Computed values

B4MgY (space group Pbam) by DFT (r2SCAN) -> optical absorption per unit volume of a small spherical particle in water between 400 and 700 nm 18 μm²/μm³, optical absorption per unit volume of a small spherical particle in water between 700 and 1350 nm 7.9 μm²/μm³
As2TiZr (space group P-6m2) by DFT (r2SCAN) -> optical absorption per unit volume of a small spherical particle in water between 400 and 700 nm 15 μm²/μm³, optical absorption per unit volume of a small spherical particle in water between 700 and 1350 nm 5.7 μm²/μm³